Q: What does LAK give for a neutral H interstitial in Li3Pb (Fm-3m) (32-atom cell)?
A: The average DOS within approximately ±0.4 eV of the Fermi level is 0.281 states/eV per atom.

Q: What does r²SCAN give for a Sb-for-Ge substitution ($\mathrm{Sb_{Ge}}$) in CaSiGe (R3m, no. 160) (12.5% Sb)?
A: The average DOS within approximately ±0.4 eV of the Fermi level is 0.288 states/eV per atom.